Computed values

Cd3Mg2SSe4 (R3m), biaxially strained by -1.5% in the (0001) plane / vdW-DF2 / E(ε) − E(0): 3.394 meV per atom / mean biaxial stress (tension positive): -1.169 GPa
RbNaSc2S4 (P-6m2) / DSH / calculated electronic band gap: 3.58 eV
NbV3Fe4Sb4 (P-43m) / HSEsol+SOC (remark: doubtful: it includes the strain energy of another functional's geometry) / E_mix (ref. NbFeSb and VFeSb, both F-43m): 12.38 meV per atom
Li2PbS3 (Imm2) / DFT (r2SCAN) / density: 3.833 g/cm3 / mean nearest-neighbour (NN) spacing: 2.428 Å / lattice parameter a: 4.043 Å / b-axis lattice constant: 12.10 Å / mean Pb-site bond distance (CN = 4): 2.520 Å
orthorhombic platinum monogermanide, biaxially strained by -0.75% in the (100) plane / HSE12s+SOC / average DOS within approximately ±0.2 eV of the Fermi level: 0.199 states/eV per atom / E(ε) − E(0): 1.459 meV per atom / mean biaxial stress (tension positive): -1.845 GPa
GaN3Sc2 (I4/mmm), biaxially strained by +2% in the (001) plane / hybrid DFT (HSE06) / lattice strain perpendicular to the (001) planes: -1.479 %
B2GaN2P (I-4m2), P = 6 GPa / DFT (PBEsol) / softest optical mode frequency at q = 0 (negative if unstable): 223.6 cm⁻¹ / lattice thermal conductivity (κ_xx + κ_yy + κ_zz)/3 at 300 K: 72.78 W/m·K / lattice contribution to the thermal conductivity normal to the c axis at 300 K: 85.12 W/m·K / mean phonon thermal conductivity κ_ph at 300 K, excluding phonon-isotope scattering: 78.28 W/m·K
Hg3Te4Zn (Pm) / PET-OMAD-S+D3(BJ) (machine-learned potential) / formation enthalpy: -0.10 eV atom⁻¹
ReSSe (F-43m) / MACE-MPA-0 (machine-learned potential) / atomic volume: 19.4 Å³/atom
AlB2InN4 (Pm) / DFT (PBEsol) / bulk modulus B_0: 237 GPa
GeV2C2Sn (P3m1), on the lattice of GeSi2C2Sn / DFT-LDA / average DOS within approximately ±0.2 eV of the Fermi level: 0.761 states/eV per atom
HfRuN (P4/nmm) / PET-MAD-S 1.6 (machine-learned potential) / atomic volume: 12.5 Å³/atom
CdPbS2 (Amm2) / rVV10 / atomic volume: 24.8 Å³/atom
half-Heusler BiHfIr / DFT (PBEsol) / atomic volume: 21.7 Å³/atom
AlGaInP3 (C222_1) / DFT (PBEsol) / directionally averaged hole effective mass (harmonic mean): 0.241 m_e / modulus of rigidity (Hill average): 42.48 GPa / VRH-averaged elastic modulus E: 108.0 GPa / polycrystalline Poisson's ratio ν (Hill average): 0.272 / empirical Vickers hardness estimate: 6.414 GPa
LaRuZn (P-6m2) / OFR2 / formation enthalpy: -0.17 eV atom⁻¹